Computed values

crystal; theory; remark; activation barrier relative to the adsorbed reactant [eV]
N(CH₃)₂ ligand loss, Al(N(CH₃)₂)2(C5H4Et)(ads) → Al(N(CH₃)₂)(C5H4Et)(ads) + N(CH₃)₂(ads), on the Al-terminated RuAl(100) surface; RPBE//rev-vdW-DF2; an adsorbate's ring lies on the surface, and has nearly left its metal; 0.68
surface reaction OC(O)CHCO_ads → CHC(O)O_ads + CO_ads over Rh(100); RPBE//rev-vdW-DF2; -; 0.37